Computed values

aluminium (Fm-3m, cubic), substitutional Cr dopant; DFT-PBEsol (remark: it's magnetic in only some functionals); Cr defect site moment along the supercell's total magnetic moment: 2.00 μB
ruthenium monoaluminide (Pm-3m, cubic), Cr dopant on an Al site; DFT-PBEsol (remark: it's magnetic in only some functionals); Cr defect site moment along the supercell's total magnetic moment: 0.00 μB
copper dialuminide (I4/mcm, tetragonal), Cr dopant on an Al site; DFT-PBEsol; Cr defect site moment along the supercell's total magnetic moment: 2.99 μB